Calculated properties

MoFeSn in F-43m, (110) surface, no spin; r²SCAN; surface energy σ 2.24 J/m2